Computed values

| Crystal | Symmetry | Functional | Result |
|---|---|---|---|
| LiNi2TeO6 | R3 | r2SCAN+U | Ni 3d orbital occupancy per atom 8.1; centroid of the occupied Ni 3d PDOS (E_VBM = 0) -2.99 eV; Te 5s orbital occupancy per atom 0.7; centroid of the occupied Te 5s PDOS (E_VBM = 0) -9.78 eV; Te 5p orbital occupancy per atom 1.2; centroid of the occupied Te 5p PDOS (E_VBM = 0) -5.78 eV |
| trigonal Zr2HfN3 | P-3m1 | r2SCAN | Hf 5d orbital occupancy per atom 2.3; hafnium 5d band centre (filled states only, Fermi level at zero) -4.88 eV; Zr 4d orbital occupancy per atom 2.5; zirconium 4d band centre (filled states only, Fermi level at zero) -4.22 eV; N 2p orbital occupancy per atom 4.1; nitrogen 2p band centre (filled states only, Fermi level at zero) -5.53 eV |
| tetragonal Al4InAg3Ba2 | P-4m2 | r2SCAN | Ba 5p orbital occupancy per atom 6.0; barium 5p band centre (filled states only, Fermi level at zero) -13.38 eV; Ag 4d orbital occupancy per atom 9.8; silver 4d band centre (filled states only, Fermi level at zero) -5.22 eV; In 5s orbital occupancy per atom 1.1; indium 5s band centre (filled states only, Fermi level at zero) -5.91 eV |
| TaNb6Mo | Cmmm | r2SCAN | Ta 5d orbital occupancy per atom 3.9; tantalum 5d band centre (filled states only, Fermi level at zero) -1.72 eV; Nb 4d orbital occupancy per atom 4.2; niobium 4d band centre (filled states only, Fermi level at zero) -1.75 eV; Mo 4d orbital occupancy per atom 5.3; molybdenum 4d band centre (filled states only, Fermi level at zero) -1.84 eV |
| MgAuO2 | P-1 | r2SCAN | Au 5d orbital occupancy per atom 9.1; centroid of the occupied Au 5d PDOS (E_VBM = 0) -3.64 eV; O 2p orbital occupancy per atom 5.2; centroid of the occupied O 2p PDOS (E_VBM = 0) -3.66 eV |
| monoclinic C18H12 | C2/c | r2SCAN+rVV10 | C 2p orbital occupancy per atom 3.1; centroid of the occupied C 2p PDOS (E_VBM = 0) -5.57 eV; H 1s orbital occupancy per atom 0.7; centroid of the occupied H 1s PDOS (E_VBM = 0) -6.16 eV |
| Rb3Ce3MgSe8 | R-3m | r2SCAN+rVV10 | Rb 4p orbital occupancy per atom 6.0; rubidium 4p band centre (filled states only, Fermi level at zero) -11.11 eV; Ce 5d orbital occupancy per atom 2.0; Ce 4f orbital occupancy per atom 1.0; cerium 4f band centre (filled states only, Fermi level at zero) -0.99 eV; Se 4p orbital occupancy per atom 4.8 |
| Ba2MgPt4Sn3 | P-4m2 | r2SCAN | Sn 5p orbital occupancy per atom 3.0; tin 5p band centre (filled states only, Fermi level at zero) -3.12 eV |
| orthorhombic UTlLiS3 | Cmcm | r2SCAN | Tl 6s orbital occupancy per atom 1.9; centroid of the occupied Tl 6s PDOS (E_VBM = 0) -4.89 eV; Tl 6p orbital occupancy per atom 0.8; U 6d orbital occupancy per atom 2.4; U 5f orbital occupancy per atom 2.9; centroid of the occupied U 5f PDOS (E_VBM = 0) -0.81 eV |
| hexagonal NiMoP | P-62m | r2SCAN | Mo 4d orbital occupancy per atom 5.5; molybdenum 4d band centre (filled states only, Fermi level at zero) -3.16 eV; Ni 3d orbital occupancy per atom 8.8; nickel 3d band centre (filled states only, Fermi level at zero) -2.90 eV; P 3p orbital occupancy per atom 3.6; phosphorus 3p band centre (filled states only, Fermi level at zero) -5.97 eV |
| tetragonal Ir4VY2Si3 | P-4m2 | r2SCAN | Y 4d orbital occupancy per atom 2.1; yttrium 4d band centre (filled states only, Fermi level at zero) -2.83 eV; V 3d orbital occupancy per atom 3.9; vanadium 3d band centre (filled states only, Fermi level at zero) -2.23 eV; Ir 5d orbital occupancy per atom 8.1; iridium 5d band centre (filled states only, Fermi level at zero) -3.50 eV |
| monoclinic lithium tetrafluoroaluminate | P21/c | r2SCAN | Al 3p orbital occupancy per atom 0.5; centroid of the occupied Al 3p PDOS (E_VBM = 0) -3.75 eV; F 2p orbital occupancy per atom 5.7; centroid of the occupied F 2p PDOS (E_VBM = 0) -2.08 eV |